Computed values

| formula | system | theory | remark | result |
|---|---|---|---|---|
| underdense amorphous InGaZnO4 of density 5.24 g/cm³ | O atom (neighbours Zn at 1.83 Å (which has 3 O), Zn at 1.86 Å (4 O), Zn at 1.91 Å (4 O); 2.89 Å from the defect) at an O vacancy (charge +2; the missing O was bonded to 1 In, 1 Ga and 1 Zn; nearest metals Zn at 2.2 Å, Ga at 3.0 Å, Zn at 3.4 Å, In at 3.4 Å and Zn at 3.4 Å), 1 eV broadening, energies calibrated against the measured ZnO peak | LAK with a full core hole on r2SCAN geometries | not checked against measurements; a learned potential made the glass; the structure isn't a minimum in HSE06; includes a lasting rearrangement of the glass | peak cross-section of the O K-edge absorption (1st of 3 peaks) 0.72 Mb; peak cross-section of the O K-edge absorption (2nd of 3 peaks) 0.84 Mb; peak cross-section of the O K-edge absorption (3rd of 3 peaks) 0.49 Mb |
| amorphous In-Ga-Zn oxide (In:Ga:Zn = 3:2:1) | O atom (neighbours Ga at 1.89 Å (which has 4 O), Zn at 2.05 Å (5 O), Ga at 2.08 Å (5 O), In at 2.14 Å (5 O)), defect-free, quenched sample 5, 1 eV broadening, energy scale calibrated to ZnO's measured peak | LAK with a full core hole on r2SCAN geometries | not checked against measurements; a learned potential made the glass | peak cross-section of the O K-edge absorption (1st of 2 peaks) 1.02 Mb; peak cross-section of the O K-edge absorption (2nd of 2 peaks) 1.09 Mb |
| non-crystalline In-Zn oxide of metal composition In:Zn = 1:2 | O atom (neighbours Zn at 1.97 Å (which has 4 O), In at 2.10 Å (6 O), In at 2.14 Å (5 O), In at 2.40 Å (6 O)), quenched structure 1, no defects, broadening of 1 eV, energy axis shifted so the ZnO peak matches experiment | r2SCAN with a full core hole | not checked against measurements; a learned potential made the glass | peak cross-section of the O K-edge absorption (1st of 3 peaks) 0.97 Mb; peak cross-section of the O K-edge absorption (2nd of 3 peaks) 0.87 Mb; peak cross-section of the O K-edge absorption (3rd of 3 peaks) 0.41 Mb |
| amorphous In-Ga-Zn-O (In:Ga:Zn = 3:1:1) | O atom (neighbours Zn at 1.96 Å (which has 4 O), In at 2.13 Å (6 O), In at 2.13 Å (6 O), In at 2.18 Å (6 O)), quenched structure 6, no defects, broadening of 1 eV, energy axis shifted so the ZnO peak matches experiment | r2SCAN with a full core hole | not checked against measurements; a learned potential made the glass | peak cross-section of the O K-edge absorption (1st of 2 peaks) 0.92 Mb; peak cross-section of the O K-edge absorption (2nd of 2 peaks) 1.02 Mb |
| non-crystalline Ga-Zn oxide of metal composition Ga:Zn = 1:5 | O atom (of a hydroxyl; neighbours Zn at 1.95 Å (which has 4 O), Zn at 2.00 Å (4 O); H at 0.983 Å; 0.98 Å from the defect) at interstitial H (charge +1; as a hydroxyl; nearest metals Zn at 2.4 Å, Zn at 2.6 Å, Zn at 3.1 Å, Ga at 3.1 Å and Zn at 3.1 Å), 1 eV broadening, energies calibrated against the measured ZnO peak | LAK with a full core hole on r2SCAN geometries | not checked against measurements; a learned potential made the glass | peak cross-section of the O K-edge absorption (1st of 2 peaks) 0.99 Mb; peak cross-section of the O K-edge absorption (2nd of 2 peaks) 1.44 Mb |
| non-crystalline In-Ga oxide of metal composition In:Ga = 1:5 | O atom (neighbours Ga at 1.80 Å (which has 4 O), Ga at 1.83 Å (4 O), Ga at 2.00 Å (5 O)), quenched structure 7, no defects, broadening of 1 eV, energy axis shifted so the ZnO peak matches experiment | r2SCAN with half a core hole | not checked against measurements; a learned potential made the glass | peak cross-section of the O K-edge absorption (1st of 2 peaks) 0.96 Mb; peak cross-section of the O K-edge absorption (2nd of 2 peaks) 1.16 Mb |